Simulation summary

HSE gives GdKTe$_2$ (R$\bar{3}$m, No. 166) (+1.6% [0001] uniaxial strain, lateral dimensions fixed) a maximum spin magnetic moment on a single atom of 7.070 μB, a strain energy of 1.272 meV per atom and a uniaxial stress (tension positive) of 0.693 GPa.
r²SCAN gives LiF$_3$ (R$\bar{3}$m, No. 166) (remark: doubtful: it relaxed to a cell whose proportions differ from the given one's by over 8%) a ΔH$_f$ of -1.36 eV/atom.
vdW-DF-cx predicts that Ga$_2$B$_2$N$_2$SbAs (Cm, No. 8) has an average volume per atom of 14.2 A^3/atom.
HSE predicts that Zn$_2$Cd$_2$Se$_3$Te (Pm, No. 6) (remark: without LO-TO splitting) has an ω$_{max}$(Γ) of 204 cm^-1.